DFT results

Formula & Case & Theory & Remark & Result \\
\hline
rutile TiO2 with 1 Be_Ti and 1 V_O per 16-f.u. cell & lowest-energy configuration found, relaxed to zero stress, space group P1, ideal rutile axes with a ≤ b, single domain at 0 K and constant strain & DFT-LDA & the same calculation in r2SCAN+rVV10 missed its lab check; the rutile cell is partly reconstructed; the rutile cell can't hold a distortion that may lower it; the cell is polar, so this may be a frozen ferroelectric's response; undoped rutile TiO2 comes out much too soft & mean static permittivity 109; static permittivity along a 73.6; static permittivity along b 85.1; static permittivity along c 169 \\
polar orthorhombic (Pca21) Hf0.5Zr0.5O2 with Mg on 3.12% of the cation sites and compensating vacancies on 1.56% of the O sites & stress-free, one quasi-random Zr16Hf15MgO63 cell, uniform polarization reversal with the polar and spacer layers swapping roles & GGA-PBEsol & the same calculation in r2SCAN+rVV10 missed its lab check; another path to the same state is lower; real films switch at far lower fields & intrinsic coercive field from the path's steepest slope (forward) 17.0 MV/cm; intrinsic coercive field from the path's steepest slope (backward) 14.0 MV/cm \\
atomic Cl adsorbed on Si-terminated hexagonal MoSi2(10-11) & - & detailed balance with unit sticking on r²SCAN+rVV10//rev-vdW-DF2 & the same calculation in rev-vdW-DF2 missed its lab check on binding energies & log10 of the desorption rate constant in s⁻¹ (200 °C) -24.7; log10 of the desorption rate constant in s⁻¹ (300 °C) -17.9; log10 of the desorption rate constant in s⁻¹ (400 °C) -13.1 \\
clean alpha-Al2O3 (0001) & ordered monolayer of the carboxylic acid C13H10O2 (R-COOH → RCOO* + H*, R = biphenyl-4-yl, H* on a surface anion), surface density 5.11 molecules per nm², 2 in each cell & rev-vdW-DF2 & this kind of calculation missed its lab check; such tilts were far too large & mean tilt of the tails from the surface normal 8 degrees \\